First-principles data

PET-OMat-S (machine-learned potential) run on RuAl5 [P4/mmm] finished: G_VRH = 29.94 GPa, Young's modulus E in the Hill approximation = 80.81 GPa, elastic tensor component C11 = 152.5 GPa, elastic tensor component C12 = 96.36 GPa, elastic tensor component C13 = 82.55 GPa, elastic tensor component C33 = 78.50 GPa
PET-OMat-S (machine-learned potential) run on TiV2CrN4 [R3m] finished: G_VRH = 123.2 GPa, Young's modulus E in the Hill approximation = 319.7 GPa, elastic tensor component C11 = 426.2 GPa, elastic tensor component C12 = 167.0 GPa, elastic tensor component C13 = 212.1 GPa, elastic tensor component C33 = 337.1 GPa